Within r²SCAN shifted to the HSE06 gap, OsTiLi₄O₆ (C2, No. 5) is found to have a refractive index at 589 nm (at 36° from c) of 2.15, a refractive index at 589 nm (at 20° from a) of 2.44 and a refractive index at 589 nm (at 11° from b) of 2.65. Within r²SCAN with spin–orbit coupling, Ni3Pt2Cu3 (Pmmm) is found to have a magnetic anisotropy constant of 0.56 MJ/m³, a magnetic anisotropy energy of 0.11 meV per magnetic atom, a magnetic anisotropy field of 4.3 T, a magnetic hardness parameter of 2.57, a bound on the energy product of 21 kJ/m³ and a spin magnetisation of 0.33 T.